DFT results

formula & space group & functional & elastic stiffness coefficient c$_{44}$ [GPa] & VRH Poisson's ratio & isotropic aggregate V$_{P}$ [km s⁻¹] & speed of sound (shear waves, polycrystal) [km s⁻¹] & Θ$_{D}$ (elastic) [K] \\
\hline
InAu$_{3}$Sc$_{4}$ & R$\bar{3}$m & PET-OMat-S (machine-learned potential) & 25.36 & 0.348 & 3.814 & 1.842 & 225.3 \\
LaSc2Zn & P4mm & PET-OMat-S (machine-learned potential) & 32.63 & 0.297 & 4.001 & 2.151 & 243.5 \\